| compound | symmetry | system | theory | result |
|---|---|---|---|---|
| Al2TeSe | P3m1 | - | PET-OMat-S+D3(BJ) (machine-learned potential) | elastic stiffness c44 4.50 GPa; ν (Hill average) 0.308 |
| Mo4Ir2PtAg | Pmm2 | +2.25% biaxial strain in the (001) plane | r2SCAN meta-GGA | cell volume per atom 15.6 Å³ per atom |